MgCuO2 [Pm] by TPSS (remark: doubtful: it includes the strain energy of another functional's geometry) -> formation enthalpy -1.46 eV per atom
In3Ge2 [R-3m] by rev-vdW-DF2 (remark: doubtful: it includes the strain energy of another functional's geometry) -> formation enthalpy 0.14 eV per atom